Computed values

According to DFT (r2SCAN), Nb₂Ni₃Al (space group P6₃/mmc) has an elastic constant (C11) of 329 GPa, an elastic constant (C12) of 115 GPa, an elastic constant (C13) of 138 GPa, an elastic constant (C33) of 337 GPa and an elastic constant (C44) of 85.8 GPa.

According to DFT (r2SCAN), Yb₈Si₁₁ (space group Imm2) has an elastic constant (C44) of 45.4 GPa, an elastic constant (C55) of 52.6 GPa and an elastic constant (C66) of 71.0 GPa.

According to DFT (r2SCAN), Sr₈AuGa₂ (space group C2/m) has an elastic constant (C11) of 27.1 GPa, an elastic constant (C12) of 14.2 GPa, an elastic constant (C13) of 13.4 GPa, an elastic constant (C22) of 39.1 GPa, an elastic constant (C23) of 14.3 GPa and an elastic constant (C33) of 35.8 GPa.

At the DFT (r2SCAN) level, Li₂Ag₃PuO₆ (space group C2/m) shows an elastic constant (C46) of 1.0 GPa.

According to r²SCAN+U+rVV10, Mn₂F₇ (space group P-1) has an elastic constant (C11) of 60.2 GPa, an elastic constant (C12) of 15.9 GPa, an elastic constant (C13) of 22.5 GPa, an elastic constant (C22) of 26.1 GPa, an elastic constant (C23) of 11.5 GPa and an elastic constant (C33) of 40.6 GPa.

At the DFT (r2SCAN) level, Cu6Zn5Ge (space group P2/m) shows an elastic constant (C46) of 1.7 GPa.

According to DFT (r2SCAN), BiScS3 (space group R3c) has an elastic constant (C11) of 100 GPa, an elastic constant (C12) of 54.3 GPa, an elastic constant (C13) of 44.5 GPa, an elastic constant (C33) of 84.0 GPa, an elastic constant (C44) of 31.6 GPa and an elastic constant (C14) of -1.4 GPa.

At the DFT (r2SCAN) level, BaLu2Si3O10 (space group P21/m) shows an elastic constant (C44) of 35.5 GPa, an elastic constant (C55) of 60.7 GPa, an elastic constant (C66) of 62.9 GPa, an elastic constant (C15) of -15.0 GPa, an elastic constant (C25) of 9.0 GPa and an elastic constant (C35) of -27.0 GPa.

At the r²SCAN+rVV10 level, Sb₂O₂(CO₃) (space group Cm) shows an elastic constant (C46) of 11.9 GPa.

According to DFT (r2SCAN), CoRh₂Pt₅ (space group Fmmm) has an elastic constant (C44) of 128 GPa, an elastic constant (C55) of 66.4 GPa and an elastic constant (C66) of 129 GPa.

According to DFT (r2SCAN), LiPtGa₂ (space group Fm-3m) has an elastic constant (C11) of 135 GPa, an elastic constant (C12) of 114 GPa and an elastic constant (C44) of 69.5 GPa.

According to r²SCAN+rVV10, C₄H₂₀MnN₄Te₂ (space group C2/c) has an elastic constant (C46) of -2.8 GPa.

At the DFT (r2SCAN) level, TiIr (space group Cmmm) shows an elastic constant (C44) of 89.0 GPa, an elastic constant (C55) of 43.2 GPa and an elastic constant (C66) of 74.3 GPa.

At the DFT (r2SCAN) level, NbMoB₃ (space group Cmcm) shows an elastic constant (C11) of 504 GPa, an elastic constant (C12) of 205 GPa, an elastic constant (C13) of 188 GPa, an elastic constant (C22) of 572 GPa, an elastic constant (C23) of 143 GPa and an elastic constant (C33) of 613 GPa.

At the DFT (r2SCAN) level, Ba2Pd3Cu (space group R-3m) shows an elastic constant (C11) of 106 GPa, an elastic constant (C12) of 55.5 GPa, an elastic constant (C13) of 53.2 GPa, an elastic constant (C33) of 121 GPa, an elastic constant (C44) of 17.9 GPa and an elastic constant (C14) of 4.6 GPa.

At the DFT (r2SCAN) level, Y₆PdCu₅ (space group Cmmm) shows an elastic constant (C44) of 35.2 GPa, an elastic constant (C55) of 35.4 GPa and an elastic constant (C66) of 36.4 GPa.

According to r²SCAN+U, Bi₂CoRhO₆ (space group P2₁/c) has an elastic constant (C11) of 205 GPa, an elastic constant (C12) of 90.8 GPa, an elastic constant (C13) of 64.6 GPa, an elastic constant (C22) of 189 GPa, an elastic constant (C23) of 95.5 GPa and an elastic constant (C33) of 176 GPa.

At the DFT (r2SCAN) level, Pt₄GaSi (space group P4/mmm) shows an elastic constant (C11) of 307 GPa, an elastic constant (C12) of 194 GPa, an elastic constant (C13) of 144 GPa, an elastic constant (C33) of 333 GPa, an elastic constant (C44) of 55.1 GPa and an elastic constant (C66) of 109 GPa.

At the DFT (r2SCAN) level, Sr2SmSbO6 (space group P21/c) shows an elastic constant (C46) of 7.8 GPa.

At the r²SCAN+rVV10 level, NbVCTe₂ (space group P3m1) shows an elastic constant (C11) of 199 GPa, an elastic constant (C12) of 57.9 GPa, an elastic constant (C13) of 18.0 GPa, an elastic constant (C33) of 64.8 GPa, an elastic constant (C44) of 22.9 GPa and an elastic constant (C14) of -0.1 GPa.

According to DFT (r2SCAN), TiRh₆Ir (space group Fm-3m) has an elastic constant (C11) of 439 GPa, an elastic constant (C12) of 201 GPa and an elastic constant (C44) of 202 GPa.

At the r²SCAN+rVV10 level, monohydrocalcite (CaCO₃·H₂O) shows an elastic constant (C11) of 105 GPa, an elastic constant (C12) of 30.9 GPa, an elastic constant (C13) of 39.0 GPa, an elastic constant (C33) of 92.6 GPa, an elastic constant (C44) of 32.3 GPa and an elastic constant (C14) of -0.9 GPa.

According to DFT (r2SCAN), HfSn(BO3)2 (space group R-3) has an elastic constant (C11) of 253 GPa, an elastic constant (C12) of 86.3 GPa, an elastic constant (C13) of 84.7 GPa, an elastic constant (C33) of 115 GPa, an elastic constant (C44) of 34.1 GPa and an elastic constant (C14) of 14.1 GPa.

According to r²SCAN+rVV10, C₁₃H₂₀Br₂O₅ (space group P1) has an elastic constant (C45) of 0.5 GPa, an elastic constant (C46) of -1.7 GPa and an elastic constant (C56) of 0.0 GPa.